DFT results

* Zn2OS(110) surface (I-42d), film 8.7 angstroms in thickness: optB86b-vdW theoretical band gap 1.59 eV [observed: ZnO0.5S0.5 (alloy): band gap = 2.6 eV (film)]
* MgAgCl3 (P-31m): GGA-PBEsol (remark: without LO-TO splitting) top optical phonon 303 cm⁻¹
* titanium orthosilicate(100) surface (P-421m), film 10.9 angstroms in thickness: r²SCAN ionization potential 7.97 eV
* Hf2TiVN4(11-20) surface (R-3m), film 6.2 angstroms in thickness: GGA-PBEsol density of states within about 0.2 eV of the Fermi level 0.605 states/eV per atom
* Y4RhNi (C2/c), (001) surface, 10.1 Å film: HSE work function 2.92 eV
* GdLa2O3 (P-3m1): HSE net moment 1.17 μB per atom
* Ta6PdRhPt4 (I4/mmm): optB86b-vdW theoretical band gap 0.00 eV
* D03 Fe3Ga (Fm-3m), tin replacing gallium, doped with 12.5% tin: r2SCAN+rVV10 density of states within about 0.4 eV of the Fermi level 0.749 states/eV per atom, spin polarisation near the Fermi level -55.25 %, net spin moment of the cell 60.71 μB, largest spin moment on one atom 2.725 μB
* Ga6PAs2Sb3 (P3m1), neutral antimony antisite on the phosphorus site, supercell size: 48 atoms: OFR2 theoretical gap between filled and empty levels 0.000 eV
* ordered Cs0.5Li0.5I (P4/nmm), neutral iodine vacancy (6-fold site), supercell size: 64 atoms: r²SCAN net spin moment of the cell 1 μB, largest spin moment on one atom 0.125 μB
* Na2PdH6(111) surface (Fm-3m), film 4.2 angstroms in thickness: HSE12s electron affinity 1.74 eV
* TiZrTaSe6, cadmium replacing titanium in a sheet, 1 of 4 replaced: GGA-PBEsol substitution energy 3.30 eV
* HfFeIrGa (F-43m), (110) surface, 8.7 Å film: r²SCAN density of states within about 0.2 eV of the Fermi level 0.596 states/eV per atom, spin polarisation near the Fermi level -11.49 %, largest spin moment on one atom 2.885 μB
* tetragonal platinum monosulfide, molybdenum replacing platinum, doped with 12.5% molybdenum: B1WC (remark: doubtful) theoretical widest gap near the Fermi level 0.490 eV, theoretical gap between filled and empty levels 0.490 eV [observed: undoped PtS (P42/mmc): optical gap = 0.8 eV (298 K)]
* bismuth oxytelluride (I4/mmm), palladium replacing bismuth, 1 of 10 replaced: r²SCAN substitution energy 0.88 eV
* Co2Pt (Pnma), (100) surface, 10.3 Å film: r²SCAN net moment 1.45 μB per atom
* TaNb3AsP3 (C2): PET-OMat-S (machine-learned potential) shear modulus (Hill average) 102.2 GPa, Young's modulus (Hill average) 258.4 GPa, Poisson's ratio (Hill average) 0.265
* Ru2RhCo3(11-20) surface (P3m1), film 3.9 angstroms in thickness: r²SCAN density of states within about 0.2 eV of the Fermi level 0.945 states/eV per atom, spin polarisation near the Fermi level -30.38 %, largest spin moment on one atom 2.197 μB
* Mg2RhCoSb2 (Ibam): HISS theoretical band gap 0.00 eV
* LiNbTe2 (P63/mmc), Zr substituting for Nb, 1 in 8: r2SCAN+D3(BJ)-ATM substitution energy -1.26 eV
* chalcopyrite AGS(110) surface (I-42d), film 12.0 angstroms in thickness: HSE06@PBE electron affinity 4.02 eV
* Ti2PtAgAl2(11-20) surface (P-6m2), film 4.4 angstroms in thickness: r2SCAN+SOC density of states within about 0.2 eV of the Fermi level 1.223 states/eV per atom
* InAl3As2Sb2 (Cmm2), neutral In vacancy, 32-atom cell, from the pure elements: GGA-PBEsol defect formation energy 2.48 eV
* Li3YAs2, thin (10-10)-oriented layer, film thickness ~11 Å, plane indexed on the ordered lattice: r²SCAN ionization potential 3.95 eV
* La2MnZnN (P4/mmm): HSE density of states within about 0.4 eV of the Fermi level 0.458 states/eV per atom, largest spin moment on one atom 3.463 μB
* NaLa2TlTe4 (P2/m), neutral Tl vacancy, 32-atom cell, from the pure elements: r²SCAN defect formation energy 1.66 eV
* V2W7 (P-3m1), (10-10) surface, 11.4 Å film: HSE theoretical band gap 0.00 eV
* CsBeBr3 (R3m), neutral copper interstitial, 35-atom supercell, referenced to the pure elements: HSE (remark: doubtful: it includes the strain energy of another functional's geometry) defect formation energy 2.50 eV
* SrCuTeF (P4/nmm): HISS theoretical widest gap near the Fermi level 2.910 eV, theoretical gap between filled and empty levels 2.910 eV
* ordered Mg0.5Zn0.5S (Pmn21): r²SCAN theoretical widest gap near the Fermi level 3.324 eV, theoretical gap between filled and empty levels 3.324 eV
* lithium hydroselenide (Cc), neutral lithium vacancy, supercell size: 72 atoms: r²SCAN (remark: doubtful: the moment doesn't fit the electron count, so bands are partly filled on this k-mesh) net spin moment of the cell 0.745 μB, largest spin moment on one atom 0.132 μB
* cadmium(II) selenide (Pmmn), arsenic replacing selenium (site 1 of 2), 1 of 12 replaced: GGA-PBEsol substitution energy 1.90 eV